Computed values

Calculations on MoRh5 [Cmmm, #65] with r2SCAN meta-GGA yield a mean Bader charge (Mo) of 1.09 e and a mean Bader charge (Rh) of -0.22 e.